First-principles data

r²SCAN gives Rb3AgMg4Sb4 in I4mm (remark: doubtful: the cell and its end members may not have kept one structure) an enthalpy of mixing ΔH_mix from the P4/nmm end members RbMgSb and AgMgSb of 29.32 meV atom⁻¹.